Q: What does DFT (LDA) give for trigonal RhSrKF6 (P312) (+1.5% biaxial (11-20) strain at constant perpendicular cell length)?
A: The theoretical band gap E_g is 1.81 eV.